Calculated properties

gaseous VHEt2, name: diethylhydridovanadium by ωB97M-V//ωB97X-D3(BJ) (remark: not checked against measurements; a ground state's spin is unsure) -> adiabatic ionization energy (the cation is rearranged) 6.58 eV
gaseous MnCp(PH3), name: (cyclopentadienyl)(phosphine)manganese by ωB97M-V//ωB97X-D3(BJ) (remark: not checked against measurements) -> adiabatic ionization energy 5.05 eV
gaseous BMe2(SMe2), name: (dimethyl sulfide)dimethylboron by ωB97M-V//ωB97X-D3(BJ) (remark: not checked against measurements) -> adiabatic ionization energy 4.81 eV
gaseous Ti(NMe2)2(O2CH), name: bis(dimethylamido)(formato)titanium by ωB97M-V//ωB97X-D3(BJ) (remark: not checked against measurements) -> adiabatic ionization energy 6.12 eV
gaseous PCl2(NiPr2), name: dichloro(diisopropylamino)phosphine by r²SCAN-D4//ωB97X-D3(BJ) (remark: not checked against measurements; the ion is at best metastable) -> adiabatic ionization energy 8.06 eV